Computed values

According to LDA, Sr2InO3H [I4mm] has a directional harmonic mean hole mass ⟨1/m_h*⟩⁻¹ of 0.694 m0.

At the mBJ level, CaPb2I6 [C2/m] shows a directional harmonic mean hole mass ⟨1/m_h*⟩⁻¹ of 0.911 m0.

According to AM05, K4Ca4BiAs3 [I4mm] (remark: doubtful) has a directional harmonic mean hole mass ⟨1/m_h*⟩⁻¹ of 4.180 m0.

According to EV93, Sr2ZnPAs [Cmc21] has a directional harmonic mean hole mass ⟨1/m_h*⟩⁻¹ of 0.368 m0.

At the PBEsol level, Ba2MgBi2 [Cmc2_1] shows a directional harmonic mean hole mass ⟨1/m_h*⟩⁻¹ of 0.188 m0, a modulus of rigidity (Hill average) of 15.70 GPa, a Young's modulus E in the Hill approximation of 39.82 GPa, a ν_H of 0.268, a longitudinal wave speed c_L in a polycrystal of 2.848 km/s and an aggregate shear-wave velocity V_S of 1.603 km/s.

According to r²SCAN, MgHgC4N4S4 [I-4] (remark: doubtful) has a directional harmonic mean hole mass ⟨1/m_h*⟩⁻¹ of 3.063 m0.

At the LDA level, ZnWN2 [P63/mmc] (remark: doubtful: the gap is so narrow that the bands may be inverted) shows a directional harmonic mean hole mass ⟨1/m_h*⟩⁻¹ of 0.666 m0.

At the r²SCAN level, Ag2InBSe4 [I-4] shows a directional harmonic mean hole mass ⟨1/m_h*⟩⁻¹ of 0.680 m0.

According to r²SCAN+D3(BJ), Rb4TeSeS4 [Cm] has a directional harmonic mean hole mass ⟨1/m_h*⟩⁻¹ of 5.394 m0.

According to EV93, LuSc2AlN4 [R3m] has a directional harmonic mean hole mass ⟨1/m_h*⟩⁻¹ of 0.408 m0.

At the LDA level, Bi3InS6 [R3m] shows a directional harmonic mean hole mass ⟨1/m_h*⟩⁻¹ of 0.321 m0.

According to EV93, ordered Ga0.4Al0.6As0.8P0.2 [R3m] has a directional harmonic mean hole mass ⟨1/m_h*⟩⁻¹ of 0.243 m0.

At the r²SCAN level, Ba2AlNbO6 [P4/mmm] (remark: doubtful) shows a directional harmonic mean hole mass ⟨1/m_h*⟩⁻¹ of 1.537 m0.

According to SCAN+rVV10, BeCu2Br4 [I-42m] has a directional harmonic mean hole mass ⟨1/m_h*⟩⁻¹ of 1.247 m0.

At the TASK level, ordered BeSn0.5Ge0.5P2 [I-4] shows a directional harmonic mean hole mass ⟨1/m_h*⟩⁻¹ of 0.253 m0.

According to r²SCAN, LaSH [P63/mmc] (remark: doubtful) has a directional harmonic mean hole mass ⟨1/m_h*⟩⁻¹ of 0.779 m0.

According to SG4, BaSrZnTeO6 [Cm] (remark: doubtful) has a directional harmonic mean hole mass ⟨1/m_h*⟩⁻¹ of 1.288 m0.

At the PBEsol level, K3Li2I5 [Imm2] (remark: doubtful) shows a directional harmonic mean hole mass ⟨1/m_h*⟩⁻¹ of 1.480 m0.

At the r²SCAN level, AgIrS2 [P-3m1] shows a directional harmonic mean hole mass ⟨1/m_h*⟩⁻¹ of 0.416 m0.

At the r²SCAN+D3(BJ) level, GaBiIn2S6 [Cm] shows a directional harmonic mean hole mass ⟨1/m_h*⟩⁻¹ of 0.863 m0 and a highest zone-center phonon frequency of the computed cell of 349.8 cm^-1.

At the r²SCAN level, BaCd2F6 [Immm] (remark: doubtful) shows a directional harmonic mean hole mass ⟨1/m_h*⟩⁻¹ of 4.655 m0.

According to LDA, Rb2TiF4Cl2 [C2/m] (remark: doubtful) has a directional harmonic mean hole mass ⟨1/m_h*⟩⁻¹ of 2.362 m0.

According to r²SCAN, GeAl2O4 [Ama2] has a directional harmonic mean hole mass ⟨1/m_h*⟩⁻¹ of 2.288 m0 and a highest zone-center phonon frequency of the computed cell of 1022 cm^-1.

At the PBEsol level, Ba4N2FCl [R-3m] shows a directional harmonic mean hole mass ⟨1/m_h*⟩⁻¹ of 2.416 m0, a modulus of rigidity (Hill average) of 22.09 GPa, a Young's modulus E in the Hill approximation of 57.64 GPa, a second-order elastic constant C11 of 81.33 GPa and a second-order elastic constant C12 of 33.55 GPa.